Computed values

CaAu8 (P-31m)
functional: DFT (r2SCAN)
volume: 18.3 A^3/atom

Hf2SbS5Br (P1)
functional: DFT (PBE)
calculated E_g: 1.22 eV